Simulation summary

We ran r2SCAN+U and HSE06 on triclinic CoCu3F8 [P1, #1] (remark: signs depend on the cell's orientation) and found that its piezoelectric constant e11 is -0.08 C/m2, its piezoelectric constant e12 is -0.07 C/m2, its piezoelectric constant e13 is -0.03 C/m2, its piezoelectric constant e14 is 0.03 C/m2, its piezoelectric constant e15 is -0.13 C/m2 and its piezoelectric constant e16 is -0.03 C/m2.
When cubic NbLi3O4 [I-43m, #217] is calculated with DFT (r2SCAN) (remark: signs depend on the cell's orientation), the piezoelectric constant e14 is -0.05 C/m2.
We ran r2SCAN+rVV10 and r2SCAN on BaAg2SnSe4 [I222] (remark: signs depend on the cell's orientation) and found that its piezoelectric constant e14 is -0.04 C/m2, its piezoelectric constant e25 is -0.13 C/m2 and its piezoelectric constant e36 is -0.13 C/m2.
When monoclinic KH2PO3S [Cm, #8] is calculated with DFT (r2SCAN) (remark: signs depend on the cell's orientation), the piezoelectric constant e31 is 0.07 C/m2, the piezoelectric constant e32 is 0.15 C/m2, the piezoelectric constant e33 is 0.18 C/m2 and the piezoelectric constant e35 is -0.01 C/m2.
When YZrO3 [C2] is calculated with DFT (r2SCAN) (remark: signs depend on the cell's orientation), the piezoelectric constant e34 is 0.66 C/m2 and the piezoelectric constant e36 is 0.11 C/m2.
When rhombohedral InScSeS [R3m, #160] is calculated with DFT (r2SCAN) (remark: signs depend on the cell's orientation), the piezoelectric constant e15 is 0.61 C/m2, the piezoelectric constant e22 is -0.05 C/m2, the piezoelectric constant e31 is 1.64 C/m2 and the piezoelectric constant e33 is 3.66 C/m2.
When Bi2GeO5 [Cmc21] is calculated with DFT (r2SCAN) (remark: signs depend on the cell's orientation), the piezoelectric constant e15 is -0.34 C/m2, the piezoelectric constant e24 is 1.49 C/m2, the piezoelectric constant e31 is 1.78 C/m2, the piezoelectric constant e32 is 2.27 C/m2 and the piezoelectric constant e33 is 3.08 C/m2.
When monoclinic WLaBO6 [P2_1, #4] is calculated with DFT (r2SCAN) (remark: signs depend on the cell's orientation), the piezoelectric constant e34 is 0.00 C/m2 and the piezoelectric constant e36 is 0.00 C/m2.
When monoclinic BiLaCaSrO6 [Pc, #7] is calculated with DFT (r2SCAN) (remark: signs depend on the cell's orientation), the piezoelectric constant e11 is 0.26 C/m2, the piezoelectric constant e12 is 0.11 C/m2, the piezoelectric constant e13 is -0.05 C/m2, the piezoelectric constant e15 is 0.11 C/m2, the piezoelectric constant e24 is -0.17 C/m2 and the piezoelectric constant e26 is -0.01 C/m2.
We ran r2SCAN+U and PBEsol+U on triclinic IrNiSr2O6 [P1, #1] (remark: signs depend on the cell's orientation) and found that its piezoelectric constant e21 is -0.05 C/m2, its piezoelectric constant e22 is 0.05 C/m2, its piezoelectric constant e23 is -0.05 C/m2, its piezoelectric constant e24 is 0.03 C/m2, its piezoelectric constant e25 is 0.08 C/m2 and its piezoelectric constant e26 is -0.53 C/m2.
When orthorhombic GaMgON [Pca2_1, #29] is calculated with DFT (r2SCAN) (remark: signs depend on the cell's orientation), the piezoelectric constant e15 is 0.42 C/m2, the piezoelectric constant e24 is 0.45 C/m2, the piezoelectric constant e31 is 0.55 C/m2, the piezoelectric constant e32 is 0.52 C/m2 and the piezoelectric constant e33 is -1.23 C/m2.
When orthorhombic InLiSe2 is calculated with r2SCAN+rVV10 and r2SCAN (remark: signs depend on the cell's orientation), the piezoelectric constant e15 is -0.14 C/m2, the piezoelectric constant e24 is -0.11 C/m2, the piezoelectric constant e31 is -0.13 C/m2, the piezoelectric constant e32 is -0.16 C/m2 and the piezoelectric constant e33 is 0.26 C/m2.
When Hf2FePdSb2 [I-42d] is calculated with DFT (r2SCAN) (remark: signs depend on the cell's orientation), the piezoelectric constant e14 is 0.33 C/m2 and the piezoelectric constant e36 is 0.58 C/m2.
When tetragonal Mg2Ca2GeSi [P4mm, #99] is calculated with DFT (r2SCAN) (remark: signs depend on the cell's orientation), the piezoelectric constant e15 is 0.00 C/m2, the piezoelectric constant e31 is 0.00 C/m2 and the piezoelectric constant e33 is 0.02 C/m2.
We ran r2SCAN+U on hexagonal Mo3Mg2O8 [P6_3mc, #186] (remark: signs depend on the cell's orientation) and found that its piezoelectric constant e15 is 0.39 C/m2, its piezoelectric constant e31 is 0.17 C/m2 and its piezoelectric constant e33 is -0.01 C/m2.
We ran DFT (r2SCAN) on Li2Si2O5 [Ccc2] (remark: signs depend on the cell's orientation) and found that its piezoelectric constant e15 is 0.20 C/m2, its piezoelectric constant e24 is 0.14 C/m2, its piezoelectric constant e31 is 0.39 C/m2, its piezoelectric constant e32 is 0.31 C/m2 and its piezoelectric constant e33 is -0.63 C/m2.
We ran DFT (r2SCAN) on orthorhombic LaBSe3 [Pna2_1, #33] (remark: signs depend on the cell's orientation) and found that its piezoelectric constant e15 is -0.29 C/m2, its piezoelectric constant e24 is -0.12 C/m2, its piezoelectric constant e31 is -0.17 C/m2, its piezoelectric constant e32 is -0.16 C/m2 and its piezoelectric constant e33 is 0.06 C/m2.
When rhombohedral BSeF [R3m, #160] is calculated with r2SCAN+rVV10 and r2SCAN (remark: signs depend on the cell's orientation), the piezoelectric constant e15 is -0.11 C/m2, the piezoelectric constant e22 is -0.43 C/m2, the piezoelectric constant e31 is -0.20 C/m2 and the piezoelectric constant e33 is -0.32 C/m2.
When monoclinic Hf2La2O7 [P2_1, #4] is calculated with DFT (r2SCAN) (remark: signs depend on the cell's orientation), the piezoelectric constant e14 is -0.06 C/m2, the piezoelectric constant e16 is -0.03 C/m2, the piezoelectric constant e21 is -0.87 C/m2, the piezoelectric constant e22 is -0.66 C/m2, the piezoelectric constant e23 is -0.93 C/m2 and the piezoelectric constant e25 is 0.00 C/m2.
When rhombohedral Nb3SbP6O24 [R3, #146] is calculated with DFT (r2SCAN) (remark: signs depend on the cell's orientation), the piezoelectric constant e11 is 0.19 C/m2, the piezoelectric constant e14 is 0.03 C/m2, the piezoelectric constant e15 is -0.13 C/m2, the piezoelectric constant e22 is -0.42 C/m2, the piezoelectric constant e31 is -0.19 C/m2 and the piezoelectric constant e33 is 0.00 C/m2.
We ran DFT (r2SCAN) on alpha-quartz BeF2 [P3_121, #152] (remark: signs depend on the cell's orientation) and found that its piezoelectric constant e11 is 0.08 C/m2 and its piezoelectric constant e14 is -0.02 C/m2.
When hexagonal Y6Sr2BaO12 [P-6, #174] is calculated with DFT (r2SCAN) (remark: signs depend on the cell's orientation), the piezoelectric constant e11 is -0.12 C/m2 and the piezoelectric constant e22 is 0.19 C/m2.
We ran PBEsol+U on melilite-type MgEu2Si2O7 (remark: signs depend on the cell's orientation) and found that its piezoelectric constant e14 is 0.06 C/m2 and its piezoelectric constant e36 is -0.15 C/m2.
When hexagonal GaMnLa3S7 [P6_3, #173] is calculated with r2SCAN and HSE06 (remark: signs depend on the cell's orientation), the piezoelectric constant e14 is 0.05 C/m2, the piezoelectric constant e15 is -0.11 C/m2, the piezoelectric constant e31 is -0.19 C/m2 and the piezoelectric constant e33 is 1.77 C/m2.
When triclinic WVMg2O6 [P1, #1] is calculated with r2SCAN+U and HSE06 (remark: signs depend on the cell's orientation), the piezoelectric constant e31 is 0.51 C/m2, the piezoelectric constant e32 is 0.17 C/m2, the piezoelectric constant e33 is -0.45 C/m2, the piezoelectric constant e34 is -0.31 C/m2, the piezoelectric constant e35 is -0.25 C/m2 and the piezoelectric constant e36 is 0.16 C/m2.
When Wadsley–Roth WNb12O33 is calculated with DFT (r2SCAN) (remark: signs depend on the cell's orientation), the piezoelectric constant e34 is -0.01 C/m2 and the piezoelectric constant e36 is -0.05 C/m2.
We ran r2SCAN+rVV10 and r2SCAN on monoclinic NdKGeS4 [P2_1, #4] (remark: signs depend on the cell's orientation) and found that its piezoelectric constant e14 is -0.01 C/m2, its piezoelectric constant e16 is -0.05 C/m2, its piezoelectric constant e21 is 0.15 C/m2, its piezoelectric constant e22 is 0.49 C/m2, its piezoelectric constant e23 is -0.10 C/m2 and its piezoelectric constant e25 is -0.01 C/m2.
We ran DFT (r2SCAN) on tetragonal SnZn2S4 [I-42m, #121] (remark: signs depend on the cell's orientation) and found that its piezoelectric constant e14 is -0.13 C/m2 and its piezoelectric constant e36 is -0.22 C/m2.
We ran DFT (r2SCAN) on tetragonal TaN [I4_1md, #109] (remark: signs depend on the cell's orientation) and found that its piezoelectric constant e15 is -0.05 C/m2, its piezoelectric constant e31 is 0.56 C/m2 and its piezoelectric constant e33 is -1.46 C/m2.
When orthorhombic Cu2GeS3 [Cmc2_1, #36] is calculated with DFT (r2SCAN) (remark: signs depend on the cell's orientation), the piezoelectric constant e15 is 0.00 C/m2, the piezoelectric constant e24 is 0.10 C/m2, the piezoelectric constant e31 is -0.09 C/m2, the piezoelectric constant e32 is -0.14 C/m2 and the piezoelectric constant e33 is -0.17 C/m2.
We ran r2SCAN+U and HSE06 on monoclinic VAlCa2O5 [Cm, #8] (remark: signs depend on the cell's orientation) and found that its piezoelectric constant e11 is -0.16 C/m2, its piezoelectric constant e12 is -0.53 C/m2, its piezoelectric constant e13 is 0.10 C/m2, its piezoelectric constant e15 is -0.29 C/m2, its piezoelectric constant e24 is 0.22 C/m2 and its piezoelectric constant e26 is -0.22 C/m2.
When ZrTiS6 [Pm] is calculated with r2SCAN+rVV10 and r2SCAN (remark: signs depend on the cell's orientation), the piezoelectric constant e31 is -0.02 C/m2, the piezoelectric constant e32 is 0.02 C/m2, the piezoelectric constant e33 is 0.09 C/m2 and the piezoelectric constant e35 is 0.00 C/m2.